Task: estimate the r2SCAN meta-GGA result for rhombohedral Al₄Ge (aluminum germanide) (R3̄m).
Answer: transport spin polarization (negative if minority spins dominate) 0.00 %, minimum plasma frequency over all directions 10.78 eV, ω_p (maximum over directions) 10.87 eV, ρ_0λ 6.4 10⁻¹⁶ Ω m², product of bulk resistivity and mean free path along the most favourable axis 6.3 10⁻¹⁶ Ω m² and ρλ figure of merit along the least favorable axis 6.5 10⁻¹⁶ Ω m²

Task: estimate the r2SCAN meta-GGA result for GeCl3 (R-3c).
Answer: transport spin polarization (negative if minority spins dominate) 0.00 %, minimum plasma frequency over all directions 2.34 eV, ω_p (maximum over directions) 2.58 eV, ρ_0λ 33.3 10⁻¹⁶ Ω m², product of bulk resistivity and mean free path along the most favourable axis 28.2 10⁻¹⁶ Ω m² and ρλ figure of merit along the least favorable axis 36.6 10⁻¹⁶ Ω m²

Q: What does r2SCAN meta-GGA give for rock-salt ZrC (Fm-3m)?
A: The transport spin polarization (negative if minority spins dominate) is 0.00 %, the minimum plasma frequency over all directions is 3.30 eV, the ω_p (maximum over directions) is 3.30 eV, the ρ_0λ is 32.0 10⁻¹⁶ Ω m², the product of bulk resistivity and mean free path along the most favourable axis is 32.0 10⁻¹⁶ Ω m² and the ρλ figure of merit along the least favorable axis is 32.0 10⁻¹⁶ Ω m².

Task: estimate the r2SCAN meta-GGA result for orthorhombic Cu-Au compound Cu₂Au (Cmmm).
Answer: transport spin polarization (negative if minority spins dominate) 0.00 %, minimum plasma frequency over all directions 7.54 eV, ω_p (maximum over directions) 8.19 eV, ρ_0λ 9.2 10⁻¹⁶ Ω m², product of bulk resistivity and mean free path along the most favourable axis 8.4 10⁻¹⁶ Ω m² and ρλ figure of merit along the least favorable axis 9.7 10⁻¹⁶ Ω m²

Q: What does r2SCAN meta-GGA give for orthorhombic zirconium digermanide (Cmcm)?
A: The transport spin polarization (negative if minority spins dominate) is 0.00 %, the minimum plasma frequency over all directions is 2.17 eV, the ω_p (maximum over directions) is 4.01 eV, the ρ_0λ is 25.6 10⁻¹⁶ Ω m², the product of bulk resistivity and mean free path along the most favourable axis is 19.2 10⁻¹⁶ Ω m² and the ρλ figure of merit along the least favorable axis is 55.0 10⁻¹⁶ Ω m².

Q: What does r2SCAN meta-GGA give for orthorhombic Pr-Pa-Ni-In compound PrPaNi₂In (Cmmm)?
A: The transport spin polarization (negative if minority spins dominate) is 0.00 %, the minimum plasma frequency over all directions is 2.77 eV, the ω_p (maximum over directions) is 3.39 eV, the ρ_0λ is 17.3 10⁻¹⁶ Ω m², the product of bulk resistivity and mean free path along the most favourable axis is 14.7 10⁻¹⁶ Ω m² and the ρλ figure of merit along the least favorable axis is 21.6 10⁻¹⁶ Ω m².

Q: What does r2SCAN+rVV10 give for orthorhombic Ag-Cd-In compound Ag₃CdIn₄ (Amm2)?
A: The transport spin polarization (negative if minority spins dominate) is 0.00 %, the root-mean-square Fermi speed ⟨v_F²⟩^(1/2) is 11.13 10⁵ m/s, the minimum plasma frequency over all directions is 5.79 eV, the ρ_0λ is 12.0 10⁻¹⁶ Ω m², the product of bulk resistivity and mean free path along the most favourable axis is 10.2 10⁻¹⁶ Ω m² and the ρλ figure of merit along the least favorable axis is 16.1 10⁻¹⁶ Ω m².

Q: What does r2SCAN meta-GGA give for NaCl-type tin monophosphide?
A: The transport spin polarization (negative if minority spins dominate) is 0.00 %, the minimum plasma frequency over all directions is 8.88 eV, the ω_p (maximum over directions) is 8.88 eV, the ρ_0λ is 9.2 10⁻¹⁶ Ω m², the product of bulk resistivity and mean free path along the most favourable axis is 9.2 10⁻¹⁶ Ω m² and the ρλ figure of merit along the least favorable axis is 9.2 10⁻¹⁶ Ω m².

Task: estimate the r2SCAN+rVV10 result for monoclinic Sr₃Ge₂P₂ (P2₁/m).
Answer: transport spin polarization (negative if minority spins dominate) 0.00 %, root-mean-square Fermi speed ⟨v_F²⟩^(1/2) 4.68 10⁵ m/s, minimum plasma frequency over all directions 0.46 eV, ρ_0λ 61.2 10⁻¹⁶ Ω m², product of bulk resistivity and mean free path along the most favourable axis 21.5 10⁻¹⁶ Ω m² and ρλ figure of merit along the least favorable axis 838.3 10⁻¹⁶ Ω m²

Q: What does r2SCAN+rVV10 give for rhombohedral Ag-Ga-Al compound AgGaAl₂ (R3̄m)?
A: The transport spin polarization (negative if minority spins dominate) is 0.00 %, the root-mean-square Fermi speed ⟨v_F²⟩^(1/2) is 13.29 10⁵ m/s, the minimum plasma frequency over all directions is 7.65 eV, the ρ_0λ is 8.2 10⁻¹⁶ Ω m², the product of bulk resistivity and mean free path along the most favourable axis is 7.3 10⁻¹⁶ Ω m² and the ρλ figure of merit along the least favorable axis is 10.9 10⁻¹⁶ Ω m².

Q: What does r2SCAN meta-GGA give for orthorhombic Rh-Zn compound Rh₂Zn (Immm)?
A: The transport spin polarization (negative if minority spins dominate) is 13 %, the minimum plasma frequency over all directions is 3.58 eV, the ω_p (maximum over directions) is 6.15 eV, the ρ_0λ is 9.0 10⁻¹⁶ Ω m², the product of bulk resistivity and mean free path along the most favourable axis is 5.9 10⁻¹⁶ Ω m² and the ρλ figure of merit along the least favorable axis is 14.3 10⁻¹⁶ Ω m².

Task: estimate the r2SCAN meta-GGA result for hexagonal NaY₂S₃ (sodium yttrium sulfide) (P6₃/mmc).
Answer: transport spin polarization (negative if minority spins dominate) 3 %, minimum plasma frequency over all directions 0.88 eV, ω_p (maximum over directions) 3.10 eV, ρ_0λ 33.9 10⁻¹⁶ Ω m², product of bulk resistivity and mean free path along the most favourable axis 23.6 10⁻¹⁶ Ω m² and ρλ figure of merit along the least favorable axis 257.7 10⁻¹⁶ Ω m²